At the MACE-MPA-0 (machine-learned potential) level, GeHf3O8 [P2/m, #10] shows a formation energy per atom of -3.17 eV atom⁻¹. At the PBE+U level, CaCr2Si2O8 [P-3c1] shows a formation energy per atom of -2.78 eV atom⁻¹. At the rev-vdW-DF2 level, Pb2HfTiO6 [P4mm] (remark: doubtful: it includes the strain energy of another functional's geometry) shows a formation energy per atom of -2.65 eV atom⁻¹. At the PET-OMAD-S (machine-learned potential) level, AgHgI2 [P3m1] shows a formation energy per atom of -0.15 eV atom⁻¹. According to LAK, ordered Sc0.8In0.2N [I4/m, #87] (remark: doubtful: it includes the strain energy of another functional's geometry) has a formation energy per atom of -1.65 eV atom⁻¹. At the MACE-MPA-0 (machine-learned potential) level, Si3GeSn2 [Imm2] shows a formation energy per atom of 0.12 eV atom⁻¹. At the DFT (PBE) level, ScNbO4 [P-4m2, #115] (remark: doubtful: it includes the strain energy of another functional's geometry) shows a formation energy per atom of -2.93 eV atom⁻¹. At the r²SCAN+rVV10 level, Na2OsO4 [P-62m, #189] (remark: doubtful: it includes the strain energy of another functional's geometry) shows a formation energy per atom of -1.54 eV atom⁻¹. According to r2SCAN meta-GGA, ZrHfGe2S8 [Immm, #71] (remark: doubtful: it includes the strain energy of another functional's geometry) has a formation energy per atom of -0.86 eV atom⁻¹. According to r²SCAN+rVV10, CoNiSi2 [Pmn21] (remark: doubtful: it includes the strain energy of another functional's geometry) has a formation energy per atom of -0.48 eV atom⁻¹. At the DFT (PBE) level, Nb2RuC [P63/mmc, #194] shows a formation energy per atom of -0.39 eV atom⁻¹. At the DFT (PBEsol) level, Au3In3N2Sb2 [P4mm] shows a formation energy per atom of 0.46 eV atom⁻¹. At the DFT (PBEsol) level, CdSn2ZnO4 [Pmm2, #25] shows a formation energy per atom of -1.13 eV atom⁻¹. According to RPBE, LiSrTiH6 [F-43m, #216] (remark: doubtful: it includes the strain energy of another functional's geometry) has a formation energy per atom of -0.21 eV atom⁻¹. At the DFT (PBE) level, Pb2CGe [R3m, #160] shows a formation energy per atom of 0.99 eV atom⁻¹. At the DFT (PBEsol) level, HgPb3STe3 [Pmm2, #25] shows a formation energy per atom of -0.29 eV atom⁻¹.